Computed values

1. NaCl-type SeY, r2SCAN-optimized geometry: HSE06 (remark: the lattice has imaginary phonons at 295 K in one or more functionals) product ρλ of resistivity and mean free path (constant mean free path) 10.8 ×10⁻¹⁶ Ω m²
2. Mo3Ir [Pm-3n], r2SCAN structure: r2SCAN (remark: the lattice has imaginary phonons at 295 K in one or more functionals) product ρλ of resistivity and mean free path (constant mean free path) 8.98 ×10⁻¹⁶ Ω m²
3. Al₅Br₂La₄ [Cmmm], r²SCAN meta-GGA geometry, axes labelled b, a, c from longest to shortest: r2SCAN product ρλ of resistivity and mean free path (constant mean free path, along a) 67.7 ×10⁻¹⁶ Ω m², product ρλ of resistivity and mean free path (constant mean free path, along b) 59.0 ×10⁻¹⁶ Ω m², product ρλ of resistivity and mean free path (constant mean free path, along c) 33.4 ×10⁻¹⁶ Ω m², product ρλ of resistivity and mean free path (constant mean free path, from the conductivity's mean over directions) 48.7 ×10⁻¹⁶ Ω m²
4. B₂Ru₅Ta₃ [P4/mbm], r2SCAN-optimized geometry: HSE06 product ρλ of resistivity and mean free path (constant mean free path, along a) 279 ×10⁻¹⁶ Ω m², product ρλ of resistivity and mean free path (constant mean free path, along c) 15.1 ×10⁻¹⁶ Ω m², product ρλ of resistivity and mean free path (constant mean free path, from the conductivity's mean over directions) 40.9 ×10⁻¹⁶ Ω m²
5. B₂CoW₂ [Immm], crystal structure from r²SCAN, cell edges a, b, c in order of increasing length: PBEsol product ρλ of resistivity and mean free path (constant mean free path, along a) 10.5 ×10⁻¹⁶ Ω m², product ρλ of resistivity and mean free path (constant mean free path, along b) 8.68 ×10⁻¹⁶ Ω m², product ρλ of resistivity and mean free path (constant mean free path, along c) 14.8 ×10⁻¹⁶ Ω m², product ρλ of resistivity and mean free path (constant mean free path, from the conductivity's mean over directions) 10.8 ×10⁻¹⁶ Ω m²
6. B₄Ir₃Zr [P6₃/m], r2SCAN-optimized geometry: HSE06 product ρλ of resistivity and mean free path (constant mean free path, along a) 29.6 ×10⁻¹⁶ Ω m², product ρλ of resistivity and mean free path (constant mean free path, along c) 11.6 ×10⁻¹⁶ Ω m², product ρλ of resistivity and mean free path (constant mean free path, from the conductivity's mean over directions) 19.5 ×10⁻¹⁶ Ω m²
7. L12-ordered Au₃Cu, r2SCAN-optimized geometry: HSE06 product ρλ of resistivity and mean free path (constant mean free path) 10.8 ×10⁻¹⁶ Ω m²
8. Ge₃IrLa [I4mm], r2SCAN-optimized geometry: r²SCAN + spin-orbit coupling product ρλ of resistivity and mean free path (constant mean free path, along a) 26.5 ×10⁻¹⁶ Ω m², product ρλ of resistivity and mean free path (constant mean free path, along c) 18.4 ×10⁻¹⁶ Ω m², product ρλ of resistivity and mean free path (constant mean free path, from the conductivity's mean over directions) 23.1 ×10⁻¹⁶ Ω m²
9. HgPPt₅ [P4/mmm], r2SCAN-optimized geometry: LAK product ρλ of resistivity and mean free path (constant mean free path, along a) 15.2 ×10⁻¹⁶ Ω m², product ρλ of resistivity and mean free path (constant mean free path, along c) 17.8 ×10⁻¹⁶ Ω m², product ρλ of resistivity and mean free path (constant mean free path, from the conductivity's mean over directions) 16.0 ×10⁻¹⁶ Ω m²
10. Ni3Bi2Se2 [C2/m], r2SCAN structure, axes c < b < a: r2SCAN product ρλ of resistivity and mean free path (constant mean free path, from the conductivity's mean over directions) 22.6 ×10⁻¹⁶ Ω m²
11. Y4Co3Ga16 [P4/mmm], r2SCAN structure: r²SCAN + spin-orbit coupling product ρλ of resistivity and mean free path (constant mean free path, along a) 30.6 ×10⁻¹⁶ Ω m², product ρλ of resistivity and mean free path (constant mean free path, along c) 105 ×10⁻¹⁶ Ω m², product ρλ of resistivity and mean free path (constant mean free path, from the conductivity's mean over directions) 40.1 ×10⁻¹⁶ Ω m²
12. In₁₁La₅Ni₆ [Cmmm], r²SCAN meta-GGA geometry, axes labelled b, a, c from longest to shortest: LAK product ρλ of resistivity and mean free path (constant mean free path, along a) 88.7 ×10⁻¹⁶ Ω m², product ρλ of resistivity and mean free path (constant mean free path, along b) 106 ×10⁻¹⁶ Ω m², product ρλ of resistivity and mean free path (constant mean free path, along c) 23.2 ×10⁻¹⁶ Ω m², product ρλ of resistivity and mean free path (constant mean free path, from the conductivity's mean over directions) 46.9 ×10⁻¹⁶ Ω m²
13. LaNiSn₂ [Cmcm], r2SCAN-optimized geometry with lattice parameters a < c < b: PBEsol product ρλ of resistivity and mean free path (constant mean free path, along a) 16.5 ×10⁻¹⁶ Ω m², product ρλ of resistivity and mean free path (constant mean free path, along b) 23.8 ×10⁻¹⁶ Ω m², product ρλ of resistivity and mean free path (constant mean free path, along c) 15.7 ×10⁻¹⁶ Ω m², product ρλ of resistivity and mean free path (constant mean free path, from the conductivity's mean over directions) 18.1 ×10⁻¹⁶ Ω m²
14. delafossite CoPdO2 [R-3m], r2SCAN structure: PBEsol product ρλ of resistivity and mean free path (constant mean free path, along a) 15.2 ×10⁻¹⁶ Ω m², product ρλ of resistivity and mean free path (constant mean free path, along c) 967 ×10⁻¹⁶ Ω m², product ρλ of resistivity and mean free path (constant mean free path, from the conductivity's mean over directions) 22.7 ×10⁻¹⁶ Ω m²
15. ullmannite-type PdSSb, r2SCAN-optimized geometry: r2SCAN product ρλ of resistivity and mean free path (constant mean free path) 34.4 ×10⁻¹⁶ Ω m²
16. In [I4/mmm]: r²SCAN (VASP) (remark: not checked against measurements) product ρλ of resistivity and mean free path (constant mean free path, along a) 7.61 ×10⁻¹⁶ Ω m², product ρλ of resistivity and mean free path (constant mean free path, along c) 7.13 ×10⁻¹⁶ Ω m², product ρλ of resistivity and mean free path (constant mean free path, averaged over directions) 7.45 ×10⁻¹⁶ Ω m²